PBEsol run on ordered In₀.₅Al₀.₅P₀.₇₅As₀.₂₅ (#6), neutral P on the As site, 32-site supercell finished: mean outward NN displacement Δr around the defect = -0.061 Å, greatest distance moved by any host atom = 0.066 Å
PBE run on tetragonal CsHF₂ (#140), neutral Cs vacancy defect, 32-site supercell finished: mean outward NN displacement Δr around the defect = 0.194 Å, greatest distance moved by any host atom = 0.377 Å
PBEsol run on BaPbSn₂O₆ (#38), neutral Pb on the Sn site, 30-site supercell finished: mean outward NN displacement Δr around the defect = 0.069 Å, greatest distance moved by any host atom = 0.295 Å
PBEsol run on Rb₂S (#62), neutral S vacancy defect, 24-site supercell finished: mean outward NN displacement Δr around the defect = 0.103 Å, greatest distance moved by any host atom = 0.224 Å
PBEsol run on HfGe₂N₄ (#160), neutral Hf vacancy defect (4-fold site), 28-site supercell finished: mean outward NN displacement Δr around the defect = 0.139 Å, greatest distance moved by any host atom = 0.156 Å
PBEsol run on Cd₃Zn₃SSe₅ (#156), neutral Se vacancy defect (site 4 of 5), 36-site supercell finished: mean outward NN displacement Δr around the defect = -0.574 Å, greatest distance moved by any host atom = 0.707 Å
PBEsol run on NbVGa₆ (#12), neutral Ga vacancy defect (next to 8 Ga, 2 Nb and 2 V), 24-site supercell finished: mean outward NN displacement Δr around the defect = -0.052 Å, greatest distance moved by any host atom = 0.145 Å
PBEsol run on ordered Cd₀.₅Zn₀.₅WO₄ (#3), neutral W vacancy defect (4-fold site), 24-site supercell finished: mean outward NN displacement Δr around the defect = -0.192 Å, greatest distance moved by any host atom = 1.209 Å
PBEsol run on Ti₃TaSi₈ (#8), neutral Si vacancy defect (site 1 of 6), 24-site supercell finished: mean outward NN displacement Δr around the defect = -0.044 Å, greatest distance moved by any host atom = 0.291 Å
PBEsol run on ordered Sc₀.₂₅Ga₀.₂₅Al₀.₅N (#156), neutral Al on the Ga site, 32-site supercell finished: mean outward NN displacement Δr around the defect = -0.046 Å, greatest distance moved by any host atom = 0.048 Å
PBEsol run on ZrCo2 (Fd-3m), neutral Co vacancy, 24-atom cell finished: mean outward NN displacement Δr around the defect = 0.002 Å, greatest distance moved by any host atom = 0.025 Å
PBEsol run on ordered ZnS₀.₈Se₀.₂ (#8), neutral S vacancy defect (site 4 of 4), 30-site supercell finished: mean outward NN displacement Δr around the defect = -0.241 Å, greatest distance moved by any host atom = 0.550 Å
PBEsol run on FeTi (Pm-3m), neutral Fe vacancy, 32-atom cell finished: mean outward NN displacement Δr around the defect = -0.058 Å, greatest distance moved by any host atom = 0.058 Å
PBEsol run on Pt (#225), neutral single vacancy, 27-site supercell finished: mean outward NN displacement Δr around the defect = -0.060 Å, greatest distance moved by any host atom = 0.060 Å
PBE run on GaScAl2O6 (R3), neutral Al vacancy (site 1 of 2), 40-atom cell finished: mean outward NN displacement Δr around the defect = 0.236 Å, greatest distance moved by any host atom = 0.275 Å
PBEsol run on PbB₂SnO₆ (#148), neutral Pb on the Sn site, 40-site supercell finished: mean outward NN displacement Δr around the defect = 0.092 Å, greatest distance moved by any host atom = 0.096 Å
PBEsol run on CoPt₂Cu (#47), neutral Cu vacancy defect, 32-site supercell finished: mean outward NN displacement Δr around the defect = -0.026 Å, greatest distance moved by any host atom = 0.039 Å
PBE run on ordered Al₀.₅Ga₀.₅As₀.₂₅P₀.₂₅Sb₀.₅ (#6), neutral Al on the Sb site (site 2 of 2), 32-site supercell finished: mean outward NN displacement Δr around the defect = -0.121 Å, greatest distance moved by any host atom = 0.200 Å
PBE run on ordered Cd₀.₅Zn₀.₅Te (#160), neutral Zn vacancy defect, 28-site supercell finished: mean outward NN displacement Δr around the defect = -0.089 Å, greatest distance moved by any host atom = 0.256 Å
PBEsol run on GeSiN₂O (#4), neutral O vacancy defect, 30-site supercell finished: mean outward NN displacement Δr around the defect = -0.255 Å, greatest distance moved by any host atom = 0.374 Å
PBE run on LaPd₂As₂ (#139), neutral Pd on the La site, 25-site supercell finished: mean outward NN displacement Δr around the defect = 0.018 Å, greatest distance moved by any host atom = 0.148 Å
PBEsol run on L10 FePt (P4/mmm), neutral Pt vacancy, 32-atom cell finished: mean outward NN displacement Δr around the defect = -0.040 Å, greatest distance moved by any host atom = 0.060 Å
PBE run on TaMoN₂ (#25), neutral Mo vacancy defect, 32-site supercell finished: mean outward NN displacement Δr around the defect = 0.066 Å, greatest distance moved by any host atom = 0.085 Å
PBE+D3(BJ) run on W2Mo2S7Se (Cm), neutral Se-on-W antisite (next to 6 S), 24-atom cell finished: mean outward NN displacement Δr around the defect = 0.071 Å, greatest distance moved by any host atom = 0.124 Å
PBE+D3(BJ) run on PtNiTe2 (R3m), neutral Te-on-Pt antisite, 28-atom cell finished: mean outward NN displacement Δr around the defect = 0.173 Å, greatest distance moved by any host atom = 0.327 Å
PBE run on 4H-ZnS, neutral S vacancy defect (site 1 of 2), 32-atom simulation cell, +2.4% equibiaxial strain parallel to (0001) finished: mean outward NN displacement Δr around the defect = -0.093 Å, greatest distance moved by any host atom = 0.689 Å
PBE run on GeSi₂C₃ (#156), neutral C vacancy defect (next to 1 Ge and 3 Si), 24-site supercell finished: mean outward NN displacement Δr around the defect = 0.049 Å, greatest distance moved by any host atom = 0.154 Å
PBEsol run on rutile RuO₂, neutral O vacancy defect, 24-site supercell finished: mean outward NN displacement Δr around the defect = -0.018 Å, greatest distance moved by any host atom = 0.039 Å
PBEsol run on Ba₄Ti₂PtO₁₀ (#64), neutral Ti vacancy defect, 34-site supercell finished: mean outward NN displacement Δr around the defect = 0.169 Å, greatest distance moved by any host atom = 0.545 Å
PBE run on Al4N3P (Pm), neutral Al vacancy (site 4 of 4), under +1.5% of biaxial strain in the (001) plane (on the ordered crystal's own axes), 32-atom cell finished: mean outward NN displacement Δr around the defect = 0.436 Å, greatest distance moved by any host atom = 0.501 Å
r²SCAN run on ordered Ga₀.₅Al₀.₅N (#8), neutral N vacancy defect (site 4 of 6), 36-site supercell finished: mean outward NN displacement Δr around the defect = -0.004 Å, greatest distance moved by any host atom = 0.114 Å
PBE run on Sr₂TiNbO₆ (#87), neutral Sr vacancy defect, 30-site supercell finished: mean outward NN displacement Δr around the defect = 0.048 Å, greatest distance moved by any host atom = 0.215 Å